Simulation summary

Task: estimate the PBE result for a neutral magnesium vacancy defect (site 3 of 3) in monoclinic Mg3Zn5O8 (Pm, No. 6) (32-atom supercell).
Answer: average nearest-neighbor outward relaxation at the defect site 0.265 Å and largest displacement magnitude among host-lattice atoms 0.335 Å